DFT results

Crystal; Symmetry; System; Theory; Result
Y2PdMn3In4; P-4m2; -; DFT (PBEsol); "electronic density of states near the Fermi level (within about 0.2 eV) 0.781 states/eV per atom; electron spin polarization in an energy window around E_F -24.91 %; largest local magnetic moment (spin contribution) 3.810 μB"
MoRu3Ni2; Amm2; -2% uniaxial strain along [100]; rev-vdW-DF2; "electronic density of states near the Fermi level (within about 0.2 eV) 1.041 states/eV per atom; strain energy per atom 6.927 meV/atom; uniaxial stress (tension positive) -8.349 GPa"